First-principles data

When Co substituting for Al at the (211) twin boundary in θ-CuAl2 (1.36 solute atoms per nm²) is calculated with GGA-PBEsol (remark: not checked against measurements; may include another fault beside the boundary), the ΔE_seg, most stable site, referenced to the like site in bulk CuAl2 (negative for binding) is -0.90 eV.